First-principles data

- tetragonal Ca$_2$Ni$_4$SnAs$_3$ (P-4m2, no. 115): DFT (r2SCAN) absorption of a small sphere in water (400 to 700 nm) 24 μm²/μm³, absorption of a small sphere in water (700 to 1350 nm) 7.7 μm²/μm³
- YRhCu2 (I4/mmm): DFT (r2SCAN) absorption of a small sphere in water (400 to 700 nm) 12 μm²/μm³, absorption of a small sphere in water (700 to 1350 nm) 5.5 μm²/μm³
- cubic MgHfNiRh (F-43m, no. 216): DFT (r2SCAN) absorption of a small sphere in water (400 to 700 nm) 18 μm²/μm³, absorption of a small sphere in water (700 to 1350 nm) 8.8 μm²/μm³
- hexagonal CaAg$_3$ (P6$_3$/mmc, no. 194): DFT (r2SCAN) absorption of a small sphere in water (400 to 700 nm) 50 μm²/μm³, absorption of a small sphere in water (700 to 1350 nm) 1.6 μm²/μm³